HSE06 (partly with r2SCAN force constants) + T-matrix and Boltzmann transport run on rhombohedral ZnInGaO4 (IGZO) in R3m, Na at the Ga position (Na_Ga), ordered model, charge -2, no free-carrier scattering, 1e20 defects/cm³, averaged over directions (remark: the same calculation in r2SCAN missed its lab check on dopants that give free carriers; the defect's scattering is probably a little low; the real, disordered material conducts heat much less well) finished: lattice contribution to the thermal conductivity at 200 K = 35.7 W/m-K, lattice contribution to the thermal conductivity at 400 K = 15.9 W/m-K, lattice contribution to the thermal conductivity at 600 K = 10.3 W/m-K
r2SCAN meta-GGA run on CuAu-type InGaAs2, vacancy on the As sublattice (V_As), an ordered alloy, in its lowest form at each charge (remark: not checked against measurements) finished: lowest principal value of the elastic dipole tensor for q = +1, EF = E_VBM (positive = expansive) = -10.2 eV, elastic dipole tensor, middle principal component, q = +1, EF at VBM, positive if the defect expands the lattice = -3.8 eV, P1 in the +1 charge state for EF = Ev (elastic dipole principal values ordered P1 ≥ P2 ≥ P3, positive for dilatation of the crystal) = 3.6 eV
ωB97M-V//ωB97X-D3(BJ) run on electron-impact polar dissociation of BeCl gas to Cl⁻ + Be⁺ (remark: not checked against measurements) finished: thermochemical onset at 0 K = 9.30 eV
r2SCAN ΔSCF run on amorphous In-Ga-Zn oxide (In:Ga:Zn = 2:2:1), O atom (of a hydroxyl; neighbours Ga at 2.08 Å (which has 5 O), In at 2.23 Å (6 O), In at 2.33 Å (5 O); H at 0.973 Å; 0.97 Å from the defect) at interstitial H (charge +1; as a hydroxyl; nearest metals Ga at 2.5 Å, In at 2.7 Å, Ga at 2.8 Å, Zn at 2.8 Å and In at 2.9 Å) (remark: a learned potential made the glass; without the cell's charged background, about 0.2 eV higher per unit of positive charge) finished: O 1s binding energy relative to the average for oxygen in the defect-free film = 1.61 eV
DFT (PBEsol) run on zinc blende GaN with Ge on 12.5% of the cation sites and compensating vacancies on 4.17% of the cation sites, stress-free, one quasi-random Ga40Ge6N48 cell (remark: not checked against measurements) finished: energy relative to the wurtzite phase = 16.0 meV per formula unit
transition-state theory on PBEsol run on single Cu adatom at a B-type step on Cu(111) with 50% Mn in the edge row, at every other site (remark: the same calculation in r2SCAN+rVV10 missed its lab check on barriers; the added element's arrangement is assumed) finished: intralayer hop rate per path on the terrace, 25 °C = 6e+10 s⁻¹
DFT (PBEsol) run on 2-atom Ag cluster on θ-TaN(0001) with a full layer of NH in the sites of the next N, lowest heaped or upright form (remark: an idealized termination) finished: closest Ag···Ag contact within the cluster = 2.53 angstrom, shortest distance to a surface H atom = 2.22 angstrom, net Bader charge of the cluster = -0.08 e, μ_spin(cluster), Hirshfeld = 0.0 μ_B, binding energy of the cluster to the surface, relative to the free cluster in the same frozen geometry (positive if bound) = 0.68 eV
scalar-relativistic r2SCAN run on F + V system (two neutral atoms in free space), lowest electronic state found, relative to the separate atoms (remark: not checked against measurements; r2SCAN's free V atom has a configuration that isn't the lowest in CCSD(T)) finished: interaction energy ΔE_int at 0.7 Å = 134.3 eV, interaction energy ΔE_int at 0.8 Å = 77.72 eV, interaction energy ΔE_int at 0.9 Å = 46.44 eV, interaction energy ΔE_int at 1 Å = 27.02 eV, interaction energy ΔE_int at 1.1 Å = 14.40 eV, interaction energy ΔE_int at 1.2 Å = 6.223 eV